Simulation summary

We ran rev-vdW-DF2 on Cu(CH3N(CH3)CH2C(CH3)O) adsorbed on Al/Cu-terminated η2-CuAl(001) (axes b < c < a) and found that its copper–nitrogen bond length in the adsorbate is 2.02 angstrom and its longest C–N bond in the adsorbed species is 1.50 angstrom.